Simulation summary

## monoclinic HfO2, F_i-C_O complex, charge 0, spin 1/2, on the O site with 3 Hf at a mean 2.08 Å, about C1 symmetry
HSE06 results
remark: a lower, rearranged state exists
total net spin on carbon atoms: 0.68 electrons
total net spin on fluorine atoms: 0.03 electrons
total net spin on hafnium atoms: 0.07 electrons
total net spin on oxygen atoms: 0.22 electrons

## C (space group Fd-3m), N on C's site next to interstitial H, charge +1, spin 1/2, about C3v symmetry
HSE06 results
total net spin on carbon atoms: 0.64 electrons
total net spin on hydrogen atoms: 0.13 electrons
total net spin on nitrogen atoms: 0.23 electrons

## beta-Si3N4, O_i-C_N complex, charge 0, spin 1/2, on the N site with 3 Si at a mean 1.74 Å, about Cs symmetry
HSE06 results
total net spin on carbon atoms: 0.13 electrons
total net spin on nitrogen atoms: 0.09 electrons
total net spin on oxygen atoms: 0.67 electrons
total net spin on silicon atoms: 0.11 electrons

## Si, C_i-Ge_Si complex, charge -1, spin 1/2, about Cs symmetry
HSE06 results
total net spin on carbon atoms: 0.01 electrons
total net spin on germanium atoms: 0.00 electrons
total net spin on silicon atoms: 0.98 electrons

## 4H-SiC (space group P6_3mc, hexagonal), Ni_Si center, 4H polytype, charge -1, spin 3/2, on the hexagonal site of Si, about C3v symmetry
r2SCAN on HSE06 geometries results
total net spin on carbon atoms: 1.21 electrons
total net spin on nickel atoms: 1.58 electrons
total net spin on silicon atoms: 0.22 electrons

## alpha-quartz SiO2 (space group P3221), C on Si's site next to N on O's site, charge 0, spin 1/2, about C1 symmetry
PBEsol on HSE06 geometries results
total net spin on carbon atoms: -0.01 electrons
total net spin on nitrogen atoms: 0.79 electrons
total net spin on oxygen atoms: 0.20 electrons
total net spin on silicon atoms: 0.01 electrons

## beta-Ga2O3 (space group C2/m), C on O's site next to F on O's site, charge 0, spin 1/2, on the O site with 3 Ga at a mean 1.91 Å and the O site with 3 Ga at a mean 1.87 Å, about C1 symmetry
DD-PBE0 on HSE06 geometries results
remark: this charge is never the stable one
total net spin on carbon atoms: 0.82 electrons
total net spin on fluorine atoms: 0.01 electrons
total net spin on gallium atoms: 0.03 electrons
total net spin on oxygen atoms: 0.15 electrons